Computed values

crystal, space group, system, theory, remark, result, observed
VSi2, "Fddd, No. 70", -, r2SCAN, -, density of states within about 0.2 eV of the Fermi level 0.439 states/eV per atom, -
δ-TaN, Fm-3m, -, LAK, -, density of states within about 0.2 eV of the Fermi level 0.410 states/eV per atom; shear modulus (Hill average) 104.8 GPa; Young's modulus (Hill average) 284.5 GPa; elastic constant C11 708.5 GPa; elastic constant C12 144.3 GPa; elastic constant C44 46.00 GPa, TaN (hcp): Young's modulus 575.6 GPa
Cd2PbZnO4, "Amm2, No. 38", at 6 GPa, PBE+D3(BJ), -, density of states within about 0.2 eV of the Fermi level 0.114 states/eV per atom, -
AlAsSe2Te2, "P-6m2, No. 187", -, r2SCAN, doubtful, density of states within about 0.2 eV of the Fermi level 0.558 states/eV per atom, -
LaB6, Pm-3m, "+1.5% uniaxial strain along [001], other dimensions held", r2SCAN, -, "density of states within about 0.2 eV of the Fermi level 0.126 states/eV per atom; energy relative to the unstrained cell 3.358 meV/atom; uniaxial stress, positive in tension 7.098 GPa", -
ZrHfGeN, "R3m, No. 160", on the lattice of ZrHfSiN, PBEsol, -, density of states within about 0.2 eV of the Fermi level 0.407 states/eV per atom; mean Fermi velocity 6.121 10⁵ m/s, -
HfSnS4, Cmmm, -, PBEsol, -, density of states within about 0.2 eV of the Fermi level 0.078 states/eV per atom, -
Ge2Ga2Te5, "Cm, No. 8", -, PBE, -, density of states within about 0.2 eV of the Fermi level 0.305 states/eV per atom, -
ReSTe, "R3m, No. 160", at 1.5 GPa, PBE+D3(BJ), -, density of states within about 0.2 eV of the Fermi level 0.716 states/eV per atom; mean Fermi velocity 3.379 10⁵ m/s, -
ZrW2TiSi4, "Pm, No. 6", "+1.5% biaxial strain in the (001) plane, other dimensions held", PBEsol, -, density of states within about 0.2 eV of the Fermi level 0.673 states/eV per atom, -
A15 Nb3Pb, "Pm-3n, No. 223", -, PBE, "doubtful: the average over energy may be far from the value at the Fermi level itself, and can even change the other way", density of states within about 0.2 eV of the Fermi level 1.402 states/eV per atom, -
Se, "Pm-3m, No. 221", -, BLYP, -, density of states within about 0.2 eV of the Fermi level 0.574 states/eV per atom; mean Fermi velocity 14.51 10⁵ m/s, -
alpha-Zr, -, -, r2SCAN, -, density of states within about 0.2 eV of the Fermi level 0.837 states/eV per atom, -
Nb3Ir3SnGeSi2, Pm, -, PBEsol, -, density of states within about 0.2 eV of the Fermi level 0.628 states/eV per atom, -
TiMoCN, "R3m, No. 160", -, revTPSS, -, density of states within about 0.2 eV of the Fermi level 0.390 states/eV per atom; mean Fermi velocity 5.259 10⁵ m/s, -
NbPtS4, C2/m, at 1 GPa, MS2, -, density of states within about 0.2 eV of the Fermi level 0.614 states/eV per atom, -